DFT results

[HSE06 hybrid DFT] La2Ni3Si2, (001) film, about 12 Å thick (on the ordered crystal's own axes): vacuum work function = 3.63 eV
[r2SCAN meta-GGA] (100) VTaGe surface in P4/nmm, #129, 7.1 Å thin film: nearest-neighbor distance averaged over all atoms = 2.557 Å, distance between the top and bottom atomic planes of the slab = 5.893 Å, shortest interatomic distance = 2.468 Å
[MS-PBEl] rock-salt TaC in Fm3̄m, #225, indium substitutional on tantalum (InTa), substituted fraction x = 1/27: mean density of states in a window of roughly ±0.4 eV centred on EF = 0.275 states/eV per atom
[HSE06 hybrid DFT] post-titanite CaGe₂O₅, cadmium substitutional on calcium (CdCa), substituted fraction x = 1/4: lattice parameter a = 7.351 Å, b-axis length = 8.244 Å, c-axis lattice parameter = 5.717 Å, doped-site bond distance d_avg, averaged over the 8 nearest neighbours = 2.429 Å, relative change in mean atomic volume = -0.262 %
[r2SCANh] HgAg₂SiS₄ in I4̄2m, #121: calculated energy band gap = 1.46 eV
[r2SCAN meta-GGA] KTaO3 in Pm-3m, Ti substituting for K, 1 in 8: lattice parameter a = 4.001 Å, relative change in mean atomic volume = 0.352 %
[DFT-LDA] Al₆MnSi₂ in P6̄2m, #189: mean density of states in a window of roughly ±0.2 eV centred on EF = 0.337 states/eV per atom
[r2SCAN+rVV10] RuNiCaGe₂ in I4̄m2, #119, neutral nitrogen in an interstitial position (Nᵢ), 25-atom host supercell: mean density of states in a window of roughly ±0.4 eV centred on EF = 0.395 states/eV per atom
[DFT-LDA] wurtzite-stannite ZnCu₂SiSe₄, germanium substitutional on silicon (GeSi), substituted fraction x = 1/4: calculated energy gap between occupied and unoccupied states = 0.182 eV
[HSE03] Zr₃Hf₄C₃N₄ in Cm, #8: mean density of states in a window of roughly ±0.4 eV centred on EF = 0.212 states/eV per atom
[OFR2] Ti4ZnInN2 in P-6m2, neutral Ti interstitial, 32-atom cell, from the pure elements (remark: doubtful: it includes the strain energy of another functional's geometry): formation energy = 0.70 eV
[HSE03] AuNi₄Hf in F4̄3m, #216, cobalt substitutional on nickel (CoNi), substituted fraction x = 1/16: mean density of states in a window of roughly ±0.4 eV centred on EF = 0.419 states/eV per atom, spin polarisation in the vicinity of the Fermi level = -10.81 %, net spin magnetic moment per cell = 6.936 Bohr magnetons, highest spin moment of any atom = 2.027 Bohr magnetons
[r2SCAN+D3(BJ)-ATM] (100) Rh₅Ge₃ surface in Pbam, #55, 8.1 Å thin film: mean density of states in a window of roughly ±0.2 eV centred on EF = 0.720 states/eV per atom
[r2SCAN meta-GGA] Ba₂As in Fm3̄m, #225: heat of formation = -1.11 eV per atom
[r2SCAN+SOC] Hf₂S in P6₃/mmc, #194, rhenium substitutional on hafnium (ReHf), substituted fraction x = 1/16: mean density of states in a window of roughly ±0.4 eV centred on EF = 0.305 states/eV per atom
[r2SCAN meta-GGA] Pt₂Ir₂La₂P₃ in I4̄m2, #119, neutral lanthanum vacancy (VLa), 36-site supercell, all Δμ = 0 relative to the elemental phases: formation energy = 4.54 eV
[PBEsol+D3] (010) Hg₂MgSeTe₂ surface in Cm, #8, 4.5 Å thin film (remark: doubtful: it includes the strain energy of another functional's geometry): γ_surf = 0.38 J/m^2
[r2SCAN+SOC] Y4AlS3 in Cmmm, neutral Al vacancy, 32-atom cell, from the pure elements (remark: doubtful: it includes the strain energy of another functional's geometry): formation energy = 0.72 eV
[HSE06 hybrid DFT] Ru₇B₃ in P6₃mc, #186, nitrogen substitutional on boron (NB), substituted fraction x = 1/12 (remark: doubtful: it includes the strain energy of another functional's geometry): substitution energy = 2.67 eV
[r2SCAN+D3(BJ)] ordered Cd₀.₅Hg₀.₅O in Pmmn, #59: mean bond length at the Cd site for 2-fold coordination = 2.341 Å
[r2SCAN meta-GGA] Mg5Ga4Al4 in P-1, neutral Mg vacancy (4-fold site), 26-atom cell: mean density of states in a window of roughly ±0.4 eV centred on EF = 0.394 states/eV per atom
[r2SCAN meta-GGA] Co6TiSi4 in P-6m2: lattice parameter a = 6.454 Å, c-axis lattice parameter = 3.471 Å, density = 6.814 g/cm³, nearest-neighbor distance averaged over all atoms = 2.274 Å, mean bond length at the Ti site for 12-fold coordination = 2.810 Å
[HISS] chi-Co₃W: mean density of states in a window of roughly ±0.4 eV centred on EF = 0.463 states/eV per atom, spin polarisation in the vicinity of the Fermi level = 6.21 %, highest spin moment of any atom = 1.552 Bohr magnetons
[HSE06 hybrid DFT] γ-TeO₂, beryllium substitutional on tellurium (BeTe), substituted fraction x = 1/8: calculated largest spacing between adjacent energy levels near the Fermi level = 4.178 eV, calculated energy gap between occupied and unoccupied states = 4.178 eV; vs measured: undoped TeO2 (α, P41212): optical gap 3.75 eV